With HSE06, we obtain for Rb3Tl3HgF8 (R-3m) a theoretical direct gap Eg^dir of 4.14 eV, a theoretical energy gap including spin-orbit interaction of 4.06 eV and a theoretical smallest same-k valence-to-conduction gap with SOC of 4.09 eV.
With r2SCAN, we obtain for the Pd-Ga compound PdGa2 (Cmce) a formation energy of -0.42 eV atom⁻¹.
Calculations on K3Fe2P3O12 (C2/c) with r2SCAN+U yield an energy above the convex hull of 0.0 meV/atom and a ρ of 3.00 g/cc.
Calculations on the Ba-Ag-In compound BaAgIn3 (I4mm) with r2SCAN yield a formation energy of -0.47 eV atom⁻¹.
Calculations on strontium tin telluride (Sr4SnTe5) (I4) with r2SCAN+rVV10 shifted to the HSE06 gap yield a theoretical onset energy in excess of the band gap Eg of 0.05 eV, a direct-transition absorption onset at α = 10 × 10⁴ cm⁻¹ of 2.22 eV, a direct-transition absorption coefficient α(589 nm) of 0.00 per μm and a η_max of an ideal 0.5 μm thick solar cell (direct transitions only) of 17.6 %.
With r2SCAN, we obtain for barium thulium oxide (Ba3Tm4O9) (R32) an effective hole mass parallel to the ab plane of 5.2 mₑ and a c-axis hole effective mass of 2.2 mₑ.
With r2SCAN, we obtain for the Mn-Ru-Rh compound Mn2RuRh (P4/mmm) a formation energy of -0.27 eV atom⁻¹.
With r2SCAN+U+rVV10, we obtain for VBr2 (P-3m1) an energy above the convex hull of 0.0 meV/atom and a ρ of 4.56 g/cc. Experimentally, it has a density of 4.58 g/cm³ (hexagonal).
With r2SCAN, we obtain for La2RhPtSi4 (Amm2) a plasma energy ħω_p of 3.32 eV, a root-mean-square Fermi velocity of 4.28 ×10⁵ m/s, a ρλ of 21.3 ×10⁻¹⁶ Ω m², a minimum plasma frequency of 2.80 eV, a maximum plasma frequency of 3.58 eV and a ρλ product along the best axis of 17.8 ×10⁻¹⁶ Ω m².
With r2SCAN shifted to the HSE06 gap + spin-orbit coupling, we obtain for calcium lead selenide (Ca2PbSe3) (Immm) a refractive index for 589 nm light polarised parallel to the a-axis of 3.01, a nb(589 nm) of 5.48 and a nc(589 nm) of 3.01.
With r2SCAN, we obtain for the Ta-Cu-Zn compound TaCu5Zn4 (P4/mmm) a Cu–Zn nearest-neighbor distance of 2.52 Å and a Ta–Cu nearest-neighbor distance of 2.73 Å.
Calculations on rubidium cerium fluoride (RbCeF4) (Pnma) with r2SCAN+U yield an electron effective mass mn* (density of states) of 32 mₑ, an effective density of states for electrons at T = 300 K of 4.5e+21 cm^-3, an energy offset of the next same-spin conduction band of 0.00 eV, an energy of the opposite-spin conduction band minimum above the CBM of 0.88 eV, a valence band DOS mass of 24 mₑ and an effective density of states for holes at T = 300 K of 2.9e+21 cm^-3.
With r2SCAN, we obtain for the V-Ru-Rh compound V3Ru3Rh2 (Pmmm) a V–Ru nearest-neighbor distance of 2.58 Å, a nearest-neighbour Ru–Ru distance of 2.63 Å and a V–Rh nearest-neighbor distance of 2.63 Å.
With r2SCAN+rVV10 shifted to the HSE06 gap, we obtain for C19H21NO3 (P1) a zero-frequency electronic refractive index of 1.72, an ion-clamped dielectric constant of 2.97, a refractive index at 589 nm of 1.76, a Δn (long-wavelength limit) of 0.138, a Δn(589 nm) of 0.154 and an Abbe number of 30.
With r2SCAN+rVV10, we obtain for yttrium bismuth phosphide (Y3BiP2) (P-3m1) an Y–P nearest-neighbor distance of 2.82 Å and an Y–Bi nearest-neighbor distance of 3.12 Å.
Calculations on AmTa4O11 (P6322) with r2SCAN yield an Am atomic magnetic moment μ(Am) of 6.06 Bohr magnetons.
With r2SCAN, we obtain for ordered W0.5Mo0.5 (P-1) an electron occupation of the 5d subshell per tungsten atom of 4.9, an occupied W 5d band center relative to the Fermi level of -3.15 eV, an electron occupation of the 4d subshell per molybdenum atom of 5.2 and an occupied Mo 4d band center relative to the Fermi level of -3.05 eV.
With r2SCAN, we obtain for V3Mo2B6 (Cmmm) a plasma energy ħω_p of 4.57 eV, a root-mean-square Fermi velocity of 3.81 ×10⁵ m/s, a ρλ of 10.1 ×10⁻¹⁶ Ω m², a minimum plasma frequency of 3.94 eV, a maximum plasma frequency of 4.89 eV and a ρλ product along the best axis of 8.68 ×10⁻¹⁶ Ω m².
Calculations on silver magnesium indium selenide (AgMgIn4Se8) (R3m) with r2SCAN+rVV10 yield a density of electronic states at εF of 0.71 per eV per atom.
With r2SCAN, we obtain for the Mg-In-Ga compound MgIn4Ga (Pmmm) an average net Bader charge per Mg atom of 1.43 e, an average net Bader charge per In atom of -0.32 e and an average net Bader charge per Ga atom of -0.17 e.
With r2SCAN+rVV10, we obtain for cobalt rhodium telluride (CoRh2Te6) (C2/m) an elastic stiffness constant C46 of 10.1 GPa.
Calculations on ordered Sr0.5Ca0.5Si2 (I-4m2) with r2SCAN yield an imaginary dielectric function ε2 (interband only) at 0.5 eV of 39, an imaginary dielectric function ε2 (interband only) at 0.75 eV of 42, an imaginary dielectric function ε2 (interband only) at 1 eV of 42, an imaginary dielectric function ε2 (interband only) at 1.25 eV of 26, an imaginary dielectric function ε2 (interband only) at 1.5 eV of 18 and an imaginary dielectric function ε2 (interband only) at 2 eV of 10.
With r2SCAN, we obtain for RhGaSn3 (C2/m) a volume per atom of 22.2 Å^3/atom.
Calculations on the Cr-Pd-Cu compound CrPd3Cu (C2/c) with r2SCAN yield a formation energy of -0.12 eV atom⁻¹.